Simulation summary

Formula & Space group & Functional & Remark & Formation energy [eV/atom] \\
\hline
Co4NiAg3 intermetallic & R-3m & DFT (PBEsol) & - & 0.4 \\
NbPt intermetallic & Pm-3m & PET-OMAD-S (machine-learned potential) & - & -0.2 \\
SnCdGe2As4 & P1 & BEEF-vdW & doubtful: it includes the strain energy of another functional's geometry & 0.0 \\
Mg3Al2P4 (magnesium aluminum phosphide) & C2/c & AM05 & doubtful: it includes the strain energy of another functional's geometry & -0.5 \\
Bi2LaAlO6 (bismuth lanthanum aluminum oxide) & R3 & WC & doubtful: it includes the strain energy of another functional's geometry & -2.1 \\
Ga2IBr & C2/m & PET-MAD-S 1.6+D3(BJ) (machine-learned potential) & - & -0.6 \\
ordered In0.25Ga0.5Al0.25P & P-42m & DFT (r2SCAN) & - & -0.5 \\
Cs2NaIrO6 & Fm-3m & DFT (PBEsol) & - & -1.1 \\
Au2Pd3NiIn2 intermetallic & Amm2 & hybrid DFT (HSE06) & doubtful: it includes the strain energy of another functional's geometry & -0.4 \\
ordered Cu2Zn0.5Hg0.5GeSSe3 & Cm & GAM & - & -0.2 \\
HfVRuNi intermetallic & P4mm & DFT (PBEsol) & - & -0.3 \\
ordered Ga0.25Al0.75P0.5As0.5 & C2 & DFT (r2SCAN) & - & -0.6 \\